Calculated properties

Formula  Space group  Method  Density of states N(E) averaged over approximately EF ± 0.4 eV [states/eV per atom]
Pt3W2ReHf6  Cmmm  SCAN  0.572